compound; space group; system; functional; remark; result
In3NbP2Cl2; Fmm2; -; DFT-HSE06; -; calculated Eg 0.00 eV
Ba2YZrO6; C2/m; at 5 GPa; DFT-r2SCAN; -; "maximum distance from Zr to its first-shell neighbors 2.082 Å; ΔV/V -3.724 %"
trigonal Ta3MoW2C3; P3m1; -; MACE-MPA-0 (machine-learned potential); -; "elastic stiffness constant C44 97.35 GPa; VRH Poisson's ratio 0.325; longitudinal sound velocity vl (polycrystalline) 5.661 km s⁻¹; transverse wave speed cT in a polycrystalline solid 2.883 km s⁻¹; θD from the mean sound velocity 407.3 K"
orthorhombic InBPSb; Pmmm; -; DFT-HSE06; doubtful; average band velocity magnitude at EF 11.19 10⁵ m/s
rhombohedral MgTi2C; R3m; -; DFT-HSE06; -; formation energy per atom -0.57 eV per atom
triclinic C2H8ClNOSn; P-1; -; HSE06+D3(BJ); -; formation energy per atom -0.20 eV per atom
Ti2In3; Fdd2; -; PET-OMat-S (machine-learned potential); -; "GH 29.90 GPa; VRH-averaged elastic modulus E 79.52 GPa; VRH Poisson's ratio 0.330; longitudinal sound velocity vl (polycrystalline) 4.064 km s⁻¹; transverse wave speed cT in a polycrystalline solid 2.049 km s⁻¹; θD from the mean sound velocity 249.8 K"
trigonal CsHgSbCl6; P312; -; SCAN; -; formation energy per atom -1.18 eV per atom
Fe5Si; P-62m; -; PBEsol+SOC; -; net spin moment 0.73 μB per atom
hexagonal K4Na2SbBi; P-6m2; -3.6% strain applied along the [1-100] axis; GW (G₀W₀@HSE06); -; calculated smallest direct gap 0.847 eV
D022 VPd3; I4/mmm; -; DFT-r2SCAN; -; formation energy per atom -0.27 eV per atom
trigonal Bi2SbTe3; P-3m1; -4.5% strain applied along the [0001] axis; r²SCAN+D3(BJ); -; average lateral strain 1.186 %
orthorhombic Ni2AlB2; Cmmm; -; DFT-r2SCAN; doubtful: it includes the strain energy of another functional's geometry; formation energy per atom -0.22 eV per atom
AgLiIn2Te4; Aem2; -; DFT-PBEsol; -; "ρ_calc 5.431 g/cm3; mean distance to the closest neighbouring atom 2.723 Å; cell length a 9.067 Å; unit cell dimension b 9.089 Å; c 12.69 Å"
tetragonal K2CaBr4; I4/mmm; -; DFT-HSE06; -; "calculated smallest direct gap 5.273 eV; harmonic mean of the directional hole effective masses 1.858 m_e"
tetragonal MnCoN2; I-42d; -; DFT-PBEsol; -; density of states within about 0.2 eV of the Fermi energy 0.700 states/eV per atom
tetragonal FePt6Ni; P4/mmm; (001)-plane biaxial strain: +2%; SCAN+rVV10; -; calculated Eg 0.00 eV
hexagonal MnNiSi; P63/mmc; -; MACE-MPA-0 (machine-learned potential); -; formation energy per atom -0.46 eV per atom
Y3Ge7; Cmmm; +1.2% biaxial strain in the (001) plane; DFT-r2SCAN; -; "cell length a 4.053 Å; unit cell dimension b 25.30 Å; c 4.083 Å; ρ_calc 6.147 g/cm3; mean distance to the closest neighbouring atom 2.846 Å; min. Ge–1NN distance 2.576 Å"
tetragonal K2HfBr5I; I4mm; -; DFT (LDA); doubtful; electron effective mass m* 1.04 m_e
PtSi4; Ccce; at 2.5 GPa; DFT-r2SCAN; -; average volume per atom 15.0 Å³/atom
tetragonal TaMnAl2; P4/mmm; constrained to the VMnAl2 lattice; DFT-r2SCAN; -; net spin moment 0.73 μB per atom
Zr2Co3NiSi4; C222; -; DFT-r2SCAN; -; "density of states within about 0.2 eV of the Fermi energy 0.434 states/eV per atom; spin polarization ratio near the Fermi energy 3.54 %; GH 113.9 GPa; VRH-averaged elastic modulus E 284.2 GPa; maximum spin magnetic moment on a single atom 0.487 μB; VRH Poisson's ratio 0.247"
orthorhombic SrIn2O4; Ama2; (001)-plane biaxial strain: +1.5%; r²SCAN-L; -; harmonic mean of the directional hole effective masses 1.310 m_e